Relaxed structures from a DFT study of N on P's site next to Si on Ga's site in GaP (F-43m)

They can include metastable forms, forms that only their symmetry keeps from distorting, and reference structures, such as a clean host or a free molecule. Many lattices were held, and may come from another functional. Learned potentials proposed many of the starting structures, and made any amorphous part.

A supercell with the defect (31 Ga, 1 N, 31 P and 1 Si atoms, net moment 1 μB), relaxed in r2SCAN:
64
Lattice="0 0 10.9039 0 10.9039 0 -10.9039 0 0" pbc="T T T"
Ga -5.429 0.018 0.001
Ga -5.424 5.431 0.006
Ga -2.704 8.149 0.005
Ga -8.197 8.156 0.002
Ga -2.578 2.895 0.165
Ga -0.17 5.304 0.165
P -4.038 1.408 1.349
P -9.585 6.764 1.349
P -9.609 1.431 1.368
P -6.816 4.088 1.361
P -3.96 6.686 1.428
P -6.804 9.53 1.362
P -1.362 9.542 1.361
N -1.456 4.181 1.479
Ga -0.176 2.902 2.605
Si -2.502 5.228 2.567
Ga -8.204 0.025 2.721
Ga -2.73 0.01 2.718
Ga -5.429 2.735 2.704
Ga -8.187 5.456 2.718
Ga -5.411 8.138 2.736
Ga -0.01 8.154 2.704
P -1.364 1.404 4.043
P -9.583 4.09 4.043
P -3.986 4.139 3.993
P -1.413 6.713 3.993
P -6.803 1.378 4.081
P -6.811 6.805 4.082
P -9.556 9.529 4.081
P -4.079 9.538 4.083
Ga -5.453 0.001 5.447
Ga -0.003 0.019 5.43
Ga -8.198 2.729 5.431
Ga -2.716 2.731 5.439
Ga -0.005 5.443 5.439
Ga -5.42 5.452 5.421
Ga -2.726 8.147 5.421
Ga -8.178 8.178 5.447
P -9.544 1.366 6.814
P -4.085 1.37 6.811
P -6.814 4.096 6.801
P -1.361 4.087 6.818
P -9.548 6.811 6.811
P -4.081 6.807 6.81
P -6.813 9.539 6.814
P -1.369 9.54 6.801
Ga -8.179 0.001 8.176
Ga -2.713 0.02 8.207
Ga -5.441 2.729 8.19
Ga -0.001 2.726 8.193
Ga -8.199 5.438 8.207
Ga -2.727 5.453 8.186
Ga -5.45 8.175 8.178
Ga -0.004 8.167 8.19
P -6.815 1.364 9.545
P -9.543 9.541 9.545
P -1.374 1.422 9.598
P -9.601 4.099 9.598
P -4.044 4.075 9.576
P -6.801 6.806 9.557
P -1.349 6.769 9.576
P -4.08 9.527 9.557
Ga -0.004 0.016 10.897
Ga -8.194 2.729 10.897

A supercell with the defect (31 Ga, 1 N, 31 P and 1 Si atoms, net moment 1 μB), relaxed in HSE06:
64
Lattice="0 0 10.9039 0 10.9039 0 -10.9039 0 0" pbc="T T T"
Ga -5.43 0.018 0.002
Ga -5.423 5.43 0.006
Ga -2.704 8.148 0.006
Ga -8.197 8.155 0.002
Ga -2.575 2.899 0.168
Ga -0.175 5.3 0.169
P -4.037 1.408 1.348
P -9.587 6.762 1.348
P -9.611 1.434 1.371
P -6.816 4.088 1.36
P -3.958 6.684 1.429
P -6.804 9.529 1.362
P -1.362 9.541 1.361
N -1.459 4.182 1.482
Ga -0.182 2.907 2.604
Si -2.504 5.229 2.566
Ga -8.203 0.025 2.72
Ga -2.729 0.009 2.718
Ga -5.427 2.736 2.704
Ga -8.188 5.455 2.718
Ga -5.411 8.137 2.735
Ga -0.009 8.152 2.705
P -1.363 1.405 4.042
P -9.584 4.089 4.042
P -3.983 4.142 3.99
P -1.416 6.709 3.99
P -6.802 1.379 4.08
P -6.812 6.805 4.081
P -9.556 9.529 4.08
P -4.08 9.537 4.081
Ga -5.451 0.001 5.447
Ga -0.002 0.019 5.431
Ga -8.197 2.729 5.431
Ga -2.716 2.731 5.438
Ga -0.005 5.442 5.438
Ga -5.42 5.453 5.42
Ga -2.727 8.146 5.42
Ga -8.178 8.178 5.448
P -9.544 1.366 6.814
P -4.085 1.371 6.81
P -6.813 4.096 6.801
P -1.361 4.087 6.817
P -9.548 6.811 6.81
P -4.081 6.807 6.809
P -6.813 9.54 6.813
P -1.369 9.539 6.801
Ga -8.178 0.001 8.176
Ga -2.712 0.02 8.207
Ga -5.44 2.729 8.19
Ga 0 2.726 8.195
Ga -8.199 5.439 8.207
Ga -2.726 5.452 8.186
Ga -5.449 8.175 8.177
Ga -0.003 8.166 8.19
P -6.815 1.365 9.545
P -9.543 9.541 9.545
P -1.375 1.423 9.599
P -9.602 4.101 9.599
P -4.042 4.074 9.577
P -6.801 6.807 9.557
P -1.349 6.768 9.577
P -4.08 9.527 9.557
Ga -0.003 0.017 10.898
Ga -8.195 2.729 10.898

A supercell with the defect (31 Ga, 1 N, 31 P and 1 Si atoms, net moment 1 μB), relaxed in PBEsol:
64
Lattice="0 0 10.9039 0 10.9039 0 -10.9039 0 0" pbc="T T T"
Ga -5.43 0.018 0.001
Ga -5.424 5.431 0.005
Ga -2.706 8.149 0.005
Ga -8.196 8.156 0.001
Ga -2.576 2.897 0.171
Ga -0.172 5.302 0.171
P -4.038 1.408 1.348
P -9.586 6.764 1.348
P -9.611 1.432 1.369
P -6.816 4.089 1.36
P -3.963 6.688 1.428
P -6.805 9.531 1.361
P -1.363 9.542 1.36
N -1.451 4.176 1.47
Ga -0.179 2.904 2.599
Si -2.502 5.228 2.564
Ga -8.203 0.025 2.722
Ga -2.73 0.009 2.718
Ga -5.429 2.735 2.704
Ga -8.188 5.456 2.718
Ga -5.414 8.14 2.736
Ga -0.009 8.155 2.704
P -1.363 1.406 4.04
P -9.584 4.089 4.04
P -3.987 4.137 3.992
P -1.411 6.713 3.993
P -6.803 1.378 4.081
P -6.811 6.805 4.082
P -9.556 9.529 4.081
P -4.079 9.537 4.083
Ga -5.452 0.001 5.447
Ga -0.002 0.019 5.43
Ga -8.197 2.728 5.431
Ga -2.716 2.73 5.439
Ga -0.003 5.443 5.44
Ga -5.42 5.453 5.422
Ga -2.728 8.146 5.422
Ga -8.178 8.178 5.447
P -9.544 1.366 6.814
P -4.085 1.368 6.811
P -6.815 4.096 6.801
P -1.361 4.087 6.818
P -9.546 6.811 6.812
P -4.08 6.806 6.812
P -6.813 9.539 6.813
P -1.37 9.541 6.801
Ga -8.179 0.001 8.176
Ga -2.712 0.02 8.209
Ga -5.441 2.728 8.189
Ga 0 2.726 8.194
Ga -8.198 5.438 8.209
Ga -2.726 5.451 8.188
Ga -5.45 8.175 8.176
Ga -0.003 8.167 8.19
P -6.815 1.365 9.545
P -9.543 9.541 9.545
P -1.375 1.426 9.6
P -9.604 4.1 9.6
P -4.042 4.072 9.578
P -6.802 6.807 9.556
P -1.347 6.768 9.578
P -4.081 9.527 9.556
Ga -0.004 0.016 10.897
Ga -8.194 2.729 10.897

A supercell with the defect (31 Ga, 1 N, 31 P and 1 Si atoms, net moment 1 μB), relaxed in RPBE:
64
Lattice="0 0 10.9039 0 10.9039 0 -10.9039 0 0" pbc="T T T"
Ga -5.431 0.017 0.002
Ga -5.421 5.432 0.006
Ga -2.706 8.147 0.007
Ga -8.195 8.157 0.002
Ga -2.578 2.897 0.168
Ga -0.171 5.304 0.168
P -4.039 1.407 1.345
P -9.585 6.764 1.346
P -9.611 1.433 1.373
P -6.816 4.089 1.36
P -3.957 6.683 1.436
P -6.804 9.53 1.362
P -1.363 9.542 1.36
N -1.459 4.185 1.483
Ga -0.177 2.903 2.608
Si -2.509 5.235 2.573
Ga -8.203 0.025 2.72
Ga -2.731 0.009 2.718
Ga -5.428 2.736 2.703
Ga -8.187 5.456 2.718
Ga -5.411 8.138 2.733
Ga -0.01 8.153 2.703
P -1.362 1.403 4.044
P -9.581 4.088 4.044
P -3.983 4.144 3.988
P -1.418 6.709 3.988
P -6.802 1.379 4.08
P -6.811 6.805 4.082
P -9.557 9.528 4.08
P -4.079 9.537 4.082
Ga -5.452 0.001 5.447
Ga -0.003 0.018 5.431
Ga -8.196 2.729 5.431
Ga -2.718 2.731 5.439
Ga -0.005 5.444 5.439
Ga -5.419 5.451 5.419
Ga -2.725 8.145 5.42
Ga -8.178 8.178 5.446
P -9.544 1.366 6.814
P -4.085 1.368 6.811
P -6.813 4.096 6.8
P -1.362 4.088 6.818
P -9.546 6.811 6.811
P -4.081 6.807 6.81
P -6.813 9.539 6.813
P -1.37 9.539 6.8
Ga -8.179 0.001 8.176
Ga -2.712 0.018 8.208
Ga -5.442 2.73 8.188
Ga -0.001 2.726 8.193
Ga -8.197 5.437 8.208
Ga -2.727 5.453 8.187
Ga -5.45 8.175 8.176
Ga -0.004 8.168 8.189
P -6.815 1.364 9.545
P -9.542 9.541 9.545
P -1.377 1.424 9.599
P -9.603 4.102 9.599
P -4.043 4.071 9.576
P -6.8 6.806 9.558
P -1.345 6.769 9.576
P -4.081 9.525 9.557
Ga -0.004 0.017 10.897
Ga -8.195 2.73 10.897
